trigonal B1 In2 N1 Zr4 (P-3m1, #164)
functional: DFT-HSE06
remark: doubtful: it includes the strain energy of another functional's geometry
formation energy per atom: -0.9 eV/atom

orthorhombic In1 Sb1 Se3 (Cmc2_1, #36)
functional: MACE-MPA-0+D3(BJ) (machine-learned potential)
formation energy per atom: -0.4 eV/atom

cubic Ba1 Ge2 O6 Sr1 (Fm-3m, #225)
functional: DFT-HSE06
formation energy per atom: -2.2 eV/atom

ZnIn2 (Cmmm)
functional: DFT-PBEsol
formation energy per atom: 0.1 eV/atom

rhombohedral C2 Ge5 Sn1 (R3m, #160)
functional: optB88-vdW
formation energy per atom: 0.5 eV/atom

orthorhombic Co1 Hf1 Ni1 Ta1 (Amm2, #38)
functional: DFT-HSE06
formation energy per atom: -0.2 eV/atom

Mg2PdAuAl (C2/c)
functional: MACE-MPA-0 (machine-learned potential)
formation energy per atom: -0.6 eV/atom

orthorhombic Lu3 N4 Nb1 (Cmmm, #65)
functional: DFT-r2SCAN
formation energy per atom: -1.8 eV/atom

tetragonal Rh1 V1 (P4/mmm, #123)
functional: RPA@r2SCAN
formation energy per atom: -0.4 eV/atom

trigonal H6 Ir1 K1 Pb1 (P3m1, #156)
functional: DFT (LDA)
formation energy per atom: -0.3 eV/atom

hexagonal N1 Sc1 Ti1 (P-6m2, #187)
functional: DFT (LDA)
formation energy per atom: -1.4 eV/atom

tetragonal Mn1 Na2 Se4 Sn1 (I-4, #82)
functional: DFT-HSE06
remark: doubtful: it relaxed to a cell whose proportions differ from the given one's by over 8%
formation energy per atom: -0.9 eV/atom

hexagonal Al1 La1 Si1 (P-6m2, #187)
functional: MACE-MPA-0 (machine-learned potential)
formation energy per atom: -0.7 eV/atom

orthorhombic Al2 Ga1 N3 (Immm, #71)
functional: SG4
formation energy per atom: -0.9 eV/atom

BeCdSe2 (I-42d)
functional: r2SCAN+D4
formation energy per atom: -0.8 eV/atom

orthorhombic Hg1 N1 Zr2 (Cmcm, #63)
functional: r2SCAN+D3(BJ)+SOC
formation energy per atom: -1.2 eV/atom

rhombohedral C6 Hf1 Si5 (R3, #146)
functional: LAK
remark: doubtful: it includes the strain energy of another functional's geometry
formation energy per atom: -0.2 eV/atom

monoclinic K3 La1 Te6 Y2 (C2/m, #12)
functional: DFT-PBEsol
formation energy per atom: -1.4 eV/atom

rhombohedral Cd1 Hg3 S1 Te3 (R3m, #160)
functional: r2SCAN+rVV10
formation energy per atom: -0.3 eV/atom

monoclinic Ga2 In1 N4 Sc1 (C2/m, #12)
functional: PET-OMat-S+D3(BJ) (machine-learned potential)
formation energy per atom: -0.5 eV/atom

Pd4CuIn (P3m1)
functional: DFT-HSE06
remark: doubtful: it includes the strain energy of another functional's geometry
formation energy per atom: 0.0 eV/atom

CoIrPt8 (P4/m)
functional: OFR2
formation energy per atom: 0.0 eV/atom

cubic In1 Ni4 Y1 (F-43m, #216)
functional: GAM
formation energy per atom: -0.3 eV/atom

hexagonal N1 Ti3 (P6_322, #182)
functional: WC
formation energy per atom: -1.2 eV/atom